Formula  Case  Theory  Remark  Initial-state Ga 1s binding-energy shift (relative to its element's mean in the defect-free film) [eV]  Initial-state Ga 1s binding-energy shift (relative to the same atom without the defect) [eV]
low-density amorphous InGaZnO₄ (5.24 g/cm³)  Ga atom (bonded to 4 O; 3.42 Å from the defect) at interstitial H (charge -1; as H on metal; nearest metals In at 1.8 Å, In at 1.9 Å, Zn at 2.6 Å, Ga at 2.8 Å and In at 3.4 Å)  r2SCAN  not checked against measurements; a learned potential made the glass; usually not the lowest form at this charge; includes a lasting rearrangement of the glass; without the cell's charged background, about 0.2 eV higher per unit of positive charge; with the core hole its sign may differ  -0.23  -0.22